According to DFT-PBEsol, Sr2AgCuO4 [C2/m] (remark: doubtful) has a direction-averaged optical dielectric constant of 13.21 and a directionally averaged long-wavelength refractive index of 3.635.
At the HSEsol level, Y$_{6}$MoO$_{12}$ [R$\bar{3}$] (+3% uniaxial strain along [11-20]) shows a calculated minimum direct energy gap of 3.678 eV.
At the SCAN level, Li2BeSi [F-43m] shows an E$_{form}$ of -0.18 eV per atom.
According to DFT (r2SCAN), CuO [P4$_{2}$/mmc] (on the lattice of AgO) has a resistivity–mean free path product in the basal plane of 20.68 10⁻¹⁶ Ω m² and a ρ × λ parallel to the c axis of 10.79 10⁻¹⁶ Ω m².